{"formula": "Sr5Ge2N6", "sg": "C2/m", "case": "(20-1) surface", "xc": "r²SCAN", "surface energy [J/m²]": 0.8}
{"formula": "NaNbTe2", "sg": "P63/mmc, hexagonal", "case": "(10-14)-oriented surface", "xc": "r2SCAN+rVV10", "surface energy [J/m²]": 0.7}
{"formula": "ordered ZnI0.5Br2.5", "sg": "C2, monoclinic", "case": "(010)-oriented surface", "xc": "r²SCAN", "surface energy [J/m²]": 0.2}
{"formula": "KCo2Te2", "sg": "Cmmm", "case": "(131) surface", "xc": "r²SCAN", "surface energy [J/m²]": 0.2}
{"formula": "Zn3BeSi2O8", "sg": "C2, monoclinic", "case": "(110)-oriented surface", "xc": "r²SCAN", "surface energy [J/m²]": 1.1}
{"formula": "Mo3Sb5Te2", "sg": "I4/mmm, tetragonal", "case": "(112)-oriented surface", "xc": "r2SCAN+rVV10", "surface energy [J/m²]": 1.3}
{"formula": "NaBiSe2", "sg": "R-3m", "case": "(10-14) surface", "xc": "r2SCAN+rVV10", "surface energy [J/m²]": 0.4}
{"formula": "Zn3TiGe2N6", "sg": "Pna21, orthorhombic", "case": "(320)-oriented surface", "xc": "r²SCAN", "surface energy [J/m²]": 1.8}
{"formula": "Au3Hg", "sg": "Pmma", "case": "(001) surface", "xc": "r²SCAN", "surface energy [J/m²]": 0.6}
{"formula": "Li2Cd3GeTe3SeS2", "sg": "P1, triclinic", "case": "(010)-oriented surface", "xc": "r2SCAN+rVV10", "surface energy [J/m²]": 0.4}
{"formula": "V2CrMnSi", "sg": "R3m, rhombohedral", "case": "(01-15)-oriented surface", "xc": "r²SCAN", "remark": "may be polar", "surface energy [J/m²]": 2.3}
{"formula": "ScGa3S6", "sg": "P-31c", "case": "(3-1-21) surface", "xc": "r²SCAN", "surface energy [J/m²]": 0.4}
{"formula": "TiBeGe", "sg": "P63/mmc, hexagonal", "case": "(10-12)-oriented surface", "xc": "r²SCAN", "surface energy [J/m²]": 1.6}
{"formula": "Ba6PbO8", "sg": "Fm-3m, cubic", "case": "(210)-oriented surface", "xc": "r²SCAN", "surface energy [J/m²]": 0.6}
{"formula": "Ga2PSe", "sg": "P-3m1, trigonal", "case": "(0001)-oriented surface", "xc": "r2SCAN+rVV10", "surface energy [J/m²]": 0.1}
{"formula": "KPrSnTe3", "sg": "P3m1", "case": "(01-12) surface", "xc": "r2SCAN+rVV10", "surface energy [J/m²]": 0.4}
{"formula": "HfBeGe", "sg": "P63/mmc, hexagonal", "case": "(10-12)-oriented surface", "xc": "r²SCAN", "surface energy [J/m²]": 1.7}
{"formula": "Ge2SeS", "sg": "Pmc21", "case": "(012) surface", "xc": "r2SCAN+rVV10", "surface energy [J/m²]": 0.4}
{"formula": "Mg3H4O", "sg": "P-3m1, trigonal", "case": "(01-14)-oriented surface", "xc": "r2SCAN+rVV10", "surface energy [J/m²]": 0.7}
{"formula": "ordered Mg0.5Cd0.5S", "sg": "R3m, rhombohedral", "case": "(11-20)-oriented surface", "xc": "r2SCAN+rVV10", "surface energy [J/m²]": 0.7}
{"formula": "Zr2Co2GeTe", "sg": "R3m", "case": "(01-12) surface, no spin", "xc": "r²SCAN", "remark": "may be polar", "surface energy [J/m²]": 1.8}
{"formula": "YSb3Se6", "sg": "P21/m", "case": "(10-1) surface", "xc": "r²SCAN", "surface energy [J/m²]": 0.1}
{"formula": "Pd2H3", "sg": "Fdd2, orthorhombic", "case": "(101)-oriented surface", "xc": "r²SCAN", "remark": "perhaps lowered by a distortion", "surface energy [J/m²]": 0.5}
{"formula": "ScSbTe2I2", "sg": "C2/m, monoclinic", "case": "(101)-oriented surface", "xc": "r2SCAN+D4", "remark": "perhaps lowered by a distortion", "surface energy [J/m²]": 0.1}
{"formula": "Zr2NbAl", "sg": "Cmcm, orthorhombic", "case": "(001)-oriented surface", "xc": "r²SCAN", "surface energy [J/m²]": 1.9}
{"formula": "MgSi5P2", "sg": "P-4m2, tetragonal", "case": "(110)-oriented surface", "xc": "r2SCAN+rVV10", "surface energy [J/m²]": 1.2}
{"formula": "Tl2In3Ga3Te14", "sg": "I-4", "case": "(100) surface", "xc": "r²SCAN", "surface energy [J/m²]": 0.2}
{"formula": "Ni7Pt", "sg": "Fm-3m, cubic", "case": "(110)-oriented surface", "xc": "r²SCAN", "surface energy [J/m²]": 2.4}
{"formula": "ordered Sb2Te0.5Se2.5", "sg": "P21, monoclinic", "case": "(111)-oriented surface", "xc": "r2SCAN+rVV10", "surface energy [J/m²]": 0.4}
{"formula": "Ta3SeS8", "sg": "P21/m, monoclinic", "case": "(100)-oriented surface", "xc": "r2SCAN+rVV10", "surface energy [J/m²]": 0.3}
{"formula": "RuAl3", "sg": "I4/mmm, tetragonal", "case": "(112)-oriented surface", "xc": "r²SCAN", "surface energy [J/m²]": 1.3}
{"formula": "HfSnO4", "sg": "P21/c, monoclinic", "case": "(001)-oriented surface", "xc": "r²SCAN", "surface energy [J/m²]": 1.5}